F2 Hg1 I2 K2 (No. 139)
functional: optB86b-vdW
theoretical density: 4.86 g cm⁻³
decomposition energy ΔEd (compound minus competing phases): 86 meV per atom

Al1 Na1 S2 (No. 15)
functional: r2SCAN+rVV10
theoretical density: 2.25 g cm⁻³
decomposition energy ΔEd (compound minus competing phases): -50 meV per atom
energy of cohesion: 4.18 eV atom⁻¹

Ir1 Li1 Lu2 (No. 225)
functional: DFT (r2SCAN)
theoretical density: 11.79 g cm⁻³
decomposition energy ΔEd (compound minus competing phases): -50 meV per atom
energy of cohesion: 5.03 eV atom⁻¹
total DOS at the Fermi energy: 0.44 per eV per atom

N2 Pt1 Zr2 (No. 139)
functional: DFT (r2SCAN)
theoretical density: 10.40 g cm⁻³
energy of cohesion: 6.88 eV atom⁻¹
total DOS at the Fermi energy: 0.404 per eV per atom

Al1 Li1 Ni1 Si1 (No. 216)
functional: DFT (r2SCAN)
theoretical density: 4.28 g cm⁻³
energy of cohesion: 3.99 eV atom⁻¹
total DOS at the Fermi energy: 0.185 per eV per atom

Ca1 F4 Tl2 (No. 61)
functional: r2SCAN+rVV10
theoretical density: 6.60 g cm⁻³
decomposition energy ΔEd (compound minus competing phases): 64 meV per atom
energy of cohesion: 4.35 eV atom⁻¹

C3 Re2 Y2 (No. 12)
functional: DFT (r2SCAN)
theoretical density: 9.75 g cm⁻³
decomposition energy ΔEd (compound minus competing phases): -17 meV per atom
energy of cohesion: 7.02 eV atom⁻¹
total DOS at the Fermi energy: 0.35 per eV per atom

Mg1 Se4 Si1 Tl2 (No. 5)
functional: r2SCAN+rVV10
theoretical density: 5.67 g cm⁻³
energy of cohesion: 3.50 eV atom⁻¹

Rh1 Se5 Ta2 (No. 63)
functional: DFT (PBE)
theoretical density: 7.14 g cm⁻³
decomposition energy ΔEd (compound minus competing phases): 13 meV per atom
energy of cohesion: 5.12 eV atom⁻¹
total DOS at the Fermi energy: 0.40 per eV per atom

Cu3 Se4 Zr1 (No. 215)
functional: DFT (PBEsol)
theoretical density: 5.61 g cm⁻³
total DOS at the Fermi energy: 0.88 per eV per atom

Ba2MgTeO6 (Fm-3m)
functional: DFT (r2SCAN)
theoretical density: 6.44 g cm⁻³
decomposition energy ΔEd (compound minus competing phases): -77 meV per atom
energy of cohesion: 5.03 eV atom⁻¹

Ag1 Br4 K1 Na2 (No. 123)
functional: r2SCAN+rVV10
theoretical density: 3.89 g cm⁻³
decomposition energy ΔEd (compound minus competing phases): 56 meV per atom
energy of cohesion: 2.98 eV atom⁻¹

Ag1 F1 O2 Ti1 (No. 46)
functional: optB86b-vdW
theoretical density: 5.86 g cm⁻³
decomposition energy ΔEd (compound minus competing phases): 32 meV per atom

Ge1 Mn3 N1 (No. 140)
functional: DFT (r2SCAN)
theoretical density: 6.66 g cm⁻³
decomposition energy ΔEd (compound minus competing phases): 9 meV per atom
energy of cohesion: 4.06 eV atom⁻¹
total DOS at the Fermi energy: 0.39 per eV per atom

Lu1 S2 Se1 (No. 63)
functional: vdW-DF3-opt2
theoretical density: 6.66 g cm⁻³
decomposition energy ΔEd (compound minus competing phases): 41 meV per atom
total DOS at the Fermi energy: 0.16 per eV per atom

Ca1 Cs2 O4 Si1 (No. 82)
functional: DFT (r2SCAN)
theoretical density: 4.23 g cm⁻³
decomposition energy ΔEd (compound minus competing phases): 9 meV per atom
energy of cohesion: 5.10 eV atom⁻¹

Ce1 In1 N1 Se2 (No. 129)
functional: DFT (r2SCAN)
theoretical density: 6.47 g cm⁻³
decomposition energy ΔEd (compound minus competing phases): 31 meV per atom
energy of cohesion: 4.52 eV atom⁻¹

Ga1 Mg3 (No. 221)
functional: DFT (r2SCAN)
theoretical density: 2.95 g cm⁻³
decomposition energy ΔEd (compound minus competing phases): 45 meV per atom
energy of cohesion: 2.07 eV atom⁻¹
total DOS at the Fermi energy: 0.37 per eV per atom

Bi4 Hg1 Se7 (No. 12)
functional: r2SCAN+rVV10
theoretical density: 7.72 g cm⁻³
decomposition energy ΔEd (compound minus competing phases): 17 meV per atom
energy of cohesion: 2.88 eV atom⁻¹

SrThN2 (R-3m)
functional: r2SCAN+rVV10
theoretical density: 7.96 g cm⁻³
decomposition energy ΔEd (compound minus competing phases): -184 meV per atom
energy of cohesion: 6.07 eV atom⁻¹

Au3 Cs1 (No. 141)
functional: DFT (r2SCAN)
theoretical density: 9.05 g cm⁻³
energy of cohesion: 2.97 eV atom⁻¹
total DOS at the Fermi energy: 0.139 per eV per atom

LiBePdBr5 (Pm)
functional: r2SCAN+rVV10
theoretical density: 3.85 g cm⁻³
decomposition energy ΔEd (compound minus competing phases): 74 meV per atom
energy of cohesion: 3.11 eV atom⁻¹

Br6 Ge2 Sr1 (No. 19)
functional: r2SCAN+rVV10
theoretical density: 3.84 g cm⁻³
energy of cohesion: 3.25 eV atom⁻¹

CaScTaN3 (P3m1)
functional: r2SCAN+rVV10
theoretical density: 7.21 g cm⁻³
decomposition energy ΔEd (compound minus competing phases): 91 meV per atom
energy of cohesion: 6.55 eV atom⁻¹
total DOS at the Fermi energy: 0.23 per eV per atom